Calculated properties

crystal; space group; case; theory; result
Co₂O₇Tl₂; Fd3̄m; -; r²SCAN; "largest atomic moment 0.84 μB; magnetisation 0.00 T"
InO₅SrV; C2/c; -; r²SCAN; "density 4.85 g/cm³; energy above competing phases 35 meV/atom; cohesive energy 5.51 eV/atom"
CdO₇PbRu₂; Imma; -; r²SCAN; "largest atomic moment 1.23 μB; magnetisation 0.00 T; size of the spin polarisation at Fermi level 0.00 %; lead of parallel spins over the best other order -69 meV per magnetic atom"
La2Ta2C3; C2/m; (001) surface; r²SCAN; surface energy 1.23 J/m²